DFT results

Crystal, Space group, Case, Functional, Result, expt.
ordered Cd0.5Hg0.5S, P3m1, "superlattice, 2/2 stacking", CHGNet 0.3.0 (machine-learned potential), volume 26.6 Å³ per atom, -
Pd2CoNiSi4, P4mm, "superlattice, 1/1 stacking", optB88-vdW, formation energy -0.32 eV per atom, -
SrO2, I4/mmm, -, PBEsol, formation energy -1.98 eV per atom, "formation enthalpy -153.6 kcal/mol, or -2.22 eV/atom (298 K)"
MoTe2, -, "nanosheet, bilayer, parallel stacking, Te over Te", rev-vdW-DF2, lattice constant a 3.529 Å; mean distance to the nearest neighbour 2.729 Å; height between the outermost atoms 11.44 Å; spacing of the two layers' centres 7.807 Å, -